Computed values

## gaseous ZnEt2(NH3), name: amminediethylzinc
B2GP-PLYP-D3(BJ)//ωB97X-D3(BJ) results
remark: not checked against measurements
VIE: 7.88 eV
adiabatic ionization energy (AIE): 7.12 eV

## gaseous GeO(OH), name: hydroxooxogermanium
B2GP-PLYP-D3(BJ)//ωB97X-D3(BJ) results
remark: not checked against measurements
VIE: 10.53 eV
adiabatic ionization energy (AIE): 9.04 eV
vertical electron affinity (VEA): 2.96 eV
adiabatic electron affinity: 3.17 eV
VDE (anion): 3.35 eV

## gaseous MoCl2, name: molybdenum dichloride
ωB97M-V//ωB97X-D3(BJ) results
remark: not checked against measurements
VIE: 8.88 eV
adiabatic ionization energy (AIE): 8.69 eV
vertical electron affinity (VEA): 1.66 eV
adiabatic electron affinity: 2.35 eV
VDE (anion): 2.72 eV

## gaseous BH(NH2)2, name: diaminoborane
PBE0-D3(BJ)//ωB97X-D3(BJ) results
VIE: 9.22 eV

## gaseous CoH(CO)4, name: tetracarbonylhydridocobalt
PBE0-D3(BJ)//ωB97X-D3(BJ) results
remark: not checked against measurements; the double hybrid and the other functionals disagree
VIE: 8.71 eV
adiabatic ionization energy (AIE): 7.99 eV
EA (adiabatic, to the rearranged anion): 0.73 eV

## gaseous BMeBr, name: bromo(methyl)boron
B2GP-PLYP-D3(BJ)//ωB97X-D3(BJ) results
remark: not checked against measurements
VIE: 7.91 eV
vertical electron affinity (VEA): 0.24 eV
adiabatic electron affinity: 0.69 eV
VDE (anion): 1.37 eV

## gaseous VI3, name: vanadium triiodide
PBE0-D3(BJ)//ωB97X-D3(BJ) results
remark: not checked against measurements
VIE: 8.45 eV
adiabatic ionization energy (AIE): 8.44 eV
adiabatic electron affinity: 3.35 eV

## gaseous TiCl4(OMe2), name: tetrachloro(dimethyl ether)titanium
ωB97M-V//ωB97X-D3(BJ) results
remark: not checked against measurements
VIE: 10.79 eV
adiabatic ionization energy (AIE): 9.70 eV
vertical electron affinity (VEA): 2.39 eV
adiabatic electron affinity: 2.97 eV